{"formula": "CsB3H8", "sg": "Cmcm, #63", "case": "neutral v_H (site 1 of 3), 72-atom cell", "xc": "LDA", "remark": "doubtful", "theoretical largest eigenvalue gap in the neighborhood of the Fermi level [eV]": 2.665}
{"formula": "(100) In2CuAgS4 surface", "sg": "I-42m, #121", "case": "5.6 Å film", "xc": "HSE06", "E_vac − E_CBM [eV]": 4.2}
{"formula": "TiHf2O6", "sg": "P4_2/mnm, #136", "case": "Sb_Ti, 1 in 4", "xc": "HSE06", "theoretical largest eigenvalue gap in the neighborhood of the Fermi level [eV]": 3.388, "theoretical E_gap (HOMO-LUMO) [eV]": 0.000}
{"formula": "A-type Y2O3", "sg": "P-3m1", "case": "Mo substituting for Y, 1 in 12", "xc": "PBEsol", "total spin moment m_s of the cell [μB]": 3.002}
{"formula": "Al5GaP3As3", "sg": "Pm, #6", "case": "neutral P_As (site 2 of 3), 24-atom cell, from the pure elements", "xc": "vdW-DF-C09", "remark": "doubtful: it includes the strain energy of another functional's geometry", "defect formation energy [eV]": -0.3}
{"formula": "BaSi4O9", "sg": "P-6c2", "case": "Pt substituting for Si (6-fold site), 1 in 8", "xc": "r2SCAN+rVV10", "energy of substitution [eV]": 7.6}
{"formula": "rock-salt ScP", "sg": "Fm-3m", "case": "Te substituting for P, 1 in 27", "xc": "HSE06", "density of states within about 0.4 eV of the Fermi energy [states/eV per atom]": 0.089}
{"formula": "Co4Ni3", "sg": "Immm", "case": "(100) surface, 4.9 Å film", "xc": "r2SCAN+rVV10", "remark": "doubtful: it includes the strain energy of another functional's geometry", "γ_surf [J/m2]": 2.9}
{"formula": "SiGe2N4", "sg": "P2_1/m, #11", "case": "Ga_Ge (site 2 of 2), 1 in 8", "xc": "TPSS", "theoretical largest eigenvalue gap in the neighborhood of the Fermi level [eV]": 2.801, "theoretical E_gap (HOMO-LUMO) [eV]": 0.000}
{"formula": "ScTi2Ru3", "sg": "P4/mmm", "case": "(101) surface, 11.7 Å film", "xc": "r2SCAN+SOC", "γ_surf [J/m2]": 2.7}
{"formula": "AgSr2", "case": "(101)-oriented film, about 10 Å thick, with In for the outermost Sr", "xc": "SOGGA", "WF [eV]": 3.1}
{"formula": "(010) Cr2FeSe4 surface", "sg": "C2/m, #12", "case": "5.4 Å film", "xc": "MACE-MPA-0 (machine-learned potential)", "γ_surf [J/m2]": 0.5}
{"formula": "(10-10) Au6Ba2Ge3 surface", "sg": "P-62m, #189", "case": "6.8 Å film", "xc": "HSE06", "density of states within about 0.2 eV of the Fermi energy [states/eV per atom]": 0.634}
{"formula": "AlPd5Pt2", "sg": "Pbam, #55", "case": "neutral v_Al, 32-atom cell", "xc": "PBEsol", "density of states within about 0.4 eV of the Fermi energy [states/eV per atom]": 1.131}
{"formula": "CdPbS2", "sg": "P1, #1", "case": "Al_Cd (site 3 of 3), 1 in 6", "xc": "HSE06", "remark": "doubtful: it includes the strain energy of another functional's geometry", "energy of substitution [eV]": 0.2}
{"formula": "CoMn8", "sg": "I4/mmm, #139", "xc": "r2SCAN", "remark": "not the ground state; doubtful; without LO-TO splitting", "top zone-centre optical mode [cm⁻¹]": 281}